## e + GaClBr<sub>2</sub> → Cl + GaBr<sub>2</sub>+ + 2e (dissociative ionization, gas phase)
r2SCAN-D4//ωB97X-D3(BJ) results
remark: not checked against measurements
thermochemical onset at 0 K: 11.94 eV

## gas-phase ion-pair formation e⁻ + InMe(vinyl) → In(vinyl)⁺ + CH3⁻ + e⁻
r2SCAN-D4//ωB97X-D3(BJ) results
remark: not checked against measurements
thermochemical onset at 0 K: 8.52 eV

## gas-phase HfO(OH)⁺ production via e⁻ + HfO(OH)<sub>2</sub> → HfO(OH)⁺ + OH + 2e⁻
ωB97M-V//ωB97X-D3(BJ) results
remark: not checked against measurements
thermochemical onset at 0 K: 12.45 eV

## the gas-phase dissociative ionization e⁻ + ZnCl(dmae) → ZnCl + dmae⁺ (rearranged) + 2 e⁻, dmae: 2-dimethylaminoethoxo
r2SCAN-D4//ωB97X-D3(BJ) results
remark: not checked against measurements
thermochemical onset at 0 K: 9.12 eV

## dissociative (e,2e) reaction of gas-phase TaHCl<sub>2</sub> leading to neutral TaCl<sub>2</sub> and the H⁺ ion
PBE0-D3(BJ)//ωB97X-D3(BJ) results
remark: not checked against measurements; a ground state's spin is unsure
thermochemical onset at 0 K: 16.61 eV

## gas-phase dissociative electron attachment e⁻ + Si(iBu)Cl3 → Si(iBu)Cl2⁻ + Cl
PBE0-D3(BJ)//ωB97X-D3(BJ) results
remark: not checked against measurements
thermochemical onset at 0 K: 2.58 eV

## gas-phase dissociative ionization e⁻ + HfCp2H2 → HfCpH2⁺ + Cp + 2 e⁻
r2SCAN-D4//ωB97X-D3(BJ) results
remark: not checked against measurements
thermochemical onset at 0 K: 11.12 eV

## the gas-phase dissociative ionization e⁻ + Hf(NHMe)(OMe)3 → Hf(OMe)3⁺ + NHMe + 2 e⁻
PBE0-D3(BJ)//ωB97X-D3(BJ) results
remark: not checked against measurements
thermochemical onset at 0 K: 9.97 eV